First-principles data

crystal  symmetry  system  method  remark  result
AlCoHf4  I422  -  GGA-PBEsol  without LO-TO splitting  highest zone-center phonon 347 cm⁻¹
AuSn  P-6m2  on the lattice of AuAl  N12  -  lowest optical phonon at the zone centre (negative if imaginary) 176.5 cm⁻¹